[r2SCAN] amorphous In-Ga-Zn-O (In:Ga:Zn = 3:2:1), O atom (bonded to 1 In, 1 Ga and 1 Zn; 3.71 Å from the defect) at interstitial H (charge -1; as a hydroxyl; nearest metals In at 2.6 Å, In at 2.6 Å, Ga at 2.7 Å, In at 2.7 Å and Ga at 3.0 Å) (remark: not checked against measurements; a learned potential made the glass; it may ionize in a larger cell; metals trap two of the electrons, and in HSE06 such forms are almost never as stable as charge +1; without the cell's charged background, about 0.2 eV higher per unit of positive charge; with the core hole its sign may differ): O 1s binding energy shift in the initial-state approximation, relative to the O mean in the pristine film = -0.57 eV, initial-state O 1s core-level shift (CLS) from the same atom's binding energy in the pristine structure = 0.07 eV
[r2SCAN] a-InGaZnO4 (low density, 5.24 g/cc), O atom (bonded to 1 Ga and 2 Zn; 3.15 Å from the defect) at an O vacancy with one H 2.8 Å away (charge -1; as H on metal; the missing O was bonded to 2 Ga and 2 Zn; the metals nearest to the vacant site are Ga at 1.5 Å, Ga at 1.6 Å, Zn at 2.5 Å, Zn at 2.8 Å and Ga at 3.6 Å) (remark: not checked against measurements; a learned potential made the glass; metals trap two of the electrons, and in HSE06 such forms are almost never as stable as charge +1; without the cell's charged background, about 0.2 eV higher per unit of positive charge; with the core hole its sign may differ): O 1s binding energy shift in the initial-state approximation, relative to the O mean in the pristine film = -0.69 eV, initial-state O 1s core-level shift (CLS) from the same atom's binding energy in the pristine structure = -0.18 eV
[r2SCAN] Ga2O3 in the amorphous phase, O atom (of a hydroxyl; neighbours Ga at 1.96 Å (which has 5 O), Ga at 2.05 Å (6 O), Ga at 2.14 Å (5 O); H at 0.992 Å; 0.99 Å from the defect) at interstitial H (charge +1; as a hydroxyl; nearest metals Ga at 2.4 Å, Ga at 2.4 Å, Ga at 2.5 Å, Ga at 2.5 Å and Ga at 2.6 Å) (remark: not checked against measurements; a learned potential made the glass; without the cell's charged background, about 0.2 eV higher per unit of positive charge; with the core hole its sign may differ): O 1s binding energy shift in the initial-state approximation, relative to the O mean in the pristine film = 0.70 eV, initial-state O 1s core-level shift (CLS) from the same atom's binding energy in the pristine structure = 1.65 eV